Simulation summary

| Compound | Space group | Case | lab value | Method | Remark | Result |
|---|---|---|---|---|---|---|
| GaInAg2SeTe3 | P1, No. 1 | ordered, space group P1, 67% unlike pairs | - | r2SCAN | - | average volume per atom 30.8 A^3/atom |
| BaSrNb4O12 | P2/m | +2.4% biaxial strain in the (100) plane | unstrained Ba0.5Sr0.5Nb2O6 (alloy, P4bm): optical gap = 3.4 eV (indirect, with tail to 2.6 eV, photoelectrolysis quantum efficiency) | r2SCAN | - | computed band gap E_g 2.89 eV |
| Bi2Fe2Ra | I4/mmm, No. 139 | in the unit cell of RaMn2Bi2 | - | PBEsol | doubtful | magnetocrystalline anisotropy energy (positive for an easy axis) 0.294 meV atom⁻¹; E_MCA/V (easy axis positive) 1.653 MJ/m³ |
| C10H6Tl2F4N4 | C2/m, No. 12 | pressurized to 1 GPa | - | r2SCAN+D3(BJ) | - | distance from nitrogen to the furthest atom in its first coordination sphere 1.357 angstrom; relative volume change -6.170 % |
| TiMn2Se6 | P-3m1 | at 1 GPa | - | PBEsol+DMFT | - | largest local d moment surviving at long times in the paramagnet 3.049 μ_B; highest instantaneous on-site magnetic moment of the d electrons 3.304 μ_B |
| ZrPt3Ge2Si2 | Pm | - | - | HSE03+SOC | - | computed band gap E_g 0.00 eV |
| In7NAs6 | R3m, No. 160 | -0.8% isotropic strain within the (0001) plane | - | MACE-MPA-0 (machine-learned potential) | - | E_strain 1.198 meV atom⁻¹; ⟨σ_∥⟩ (tension positive) -0.878 GPa |
| chromium dinitride | P-6m2, No. 187 | - | - | vdW-DF | - | computed band gap E_g 0.59 eV |
| Ag2POF5 | Imm2, No. 44 | - | - | PBEsol | without LO-TO splitting | highest optical phonon frequency at Γ 908 cm-1 |
| CoNi3Nb2 | R-3m, No. 166 | - | - | r2SCAN | - | average volume per atom 12.6 A^3/atom |
| CsCl-type CoSi | Pm-3m | - | - | HSE06 | - | net spin moment 0.47 μB per atom |
| ZrRh8 | I4/mmm | - | - | LAK | - | DOS near E_F (about ±0.2 eV) 1.186 states/eV per atom |
| WTaB | P4/mbm, No. 127 | - | - | r2SCAN | - | elastic stiffness c33 498.7 GPa; elastic stiffness c44 179.4 GPa; Poisson's ratio (Voigt–Reuss–Hill average) 0.239; v_L (polycrystal) 5.800 km/s; transverse sound velocity v_t of the polycrystalline aggregate 3.396 km/s; Debye temperature Θ_D from the average sound velocity 477.8 K |
| Bi2Cu3K2Rb | R-3m, No. 166 | - | - | PBEsol | doubtful | mean high-frequency relative permittivity 9.869; directionally averaged long-wavelength refractive index 3.142 |
| C10H2CuF12O4 | P-1 | at 2 GPa | - | r2SCAN+D3(BJ) | - | frequency of the lowest Γ-point optical mode (negative values denote imaginary frequencies) 39.37 cm-1 |
| MnSrSO6 | P312, No. 149 | - | - | PBEsol | - | CBM effective mass 1.24 mₑ |
| PtSn2VS8 | P-3m1, No. 164 | magnetic ordering: ferromagnetic | - | r2SCAN | - | computed band gap E_g 0.00 eV |
| Lu5BiTe4 | Immm | - | - | r2SCAN | - | ρ 9.533 g/cm^3; average nearest-neighbour interatomic distance 3.021 angstrom; lattice parameter a 4.304 angstrom; cell length b 6.051 angstrom; cell length c 21.32 angstrom; average Te-site bond length (6 nearest neighbors) 3.026 angstrom |
| GeSc2S2Te2 | Imm2 | +0.75% uniaxial strain along [010] | - | r2SCAN | - | E_strain 0.578 meV atom⁻¹; uniaxial stress (+ tensile, − compressive) 0.966 GPa |
| Bi2Ba4S | I4/mmm, No. 139 | - | - | PBEsol | - | computed band gap E_g 0.48 eV |
| Mn3NbZn8 | P3m1 | at 10 GPa | - | PBEsol | - | DOS near E_F (about ±0.4 eV) 0.562 states/eV per atom; spin polarization around the Fermi energy -30.49 %; highest spin moment of any atom 3.041 μ_B |
| Ti4Ir2Si3Ge | Amm2 | - | - | HSE06 | - | DOS near E_F (about ±0.2 eV) 0.319 states/eV per atom |
| Zn3Cd2MgS6 | P3m1, No. 156 | (11-20) plane strained biaxially by +2%, remaining dimensions unchanged | - | evGW@r2SCAN | - | computed smallest valence-to-conduction band gap at the same k-point 2.889 eV |
| MnCoY2CSi2 | Cm, No. 8 | -3% strain applied along the [001] axis | - | r2SCAN | - | lattice parameter a 10.56 angstrom; cell length b 3.948 angstrom; cell length c 6.548 angstrom; ρ 5.616 g/cm^3; average nearest-neighbour interatomic distance 2.140 angstrom; min. Co–1NN distance 1.826 angstrom |